formula & symmetry & system & theory & result \\
\hline
Ni$_{3}$Cu & Pm$\bar{3}$m & v$_{Ni}$[0], at the Ni-rich extreme & r2SCAN meta-GGA & energy of formation 1.41 eV \\
NiAl$_{0.233}$Ga$_{0.767}$ & Pm$\bar{3}$m & chemically disordered alloy & r2SCAN meta-GGA & mixing energy per atom (ΔE$_{mix}$) -1.6 meV atom⁻¹; Ω (regular solution model) -0.017 eV per shared site; crystal density 8.29 g/cm3; departure of the cell volume from Vegard's law (positive if larger) -0.1 % \\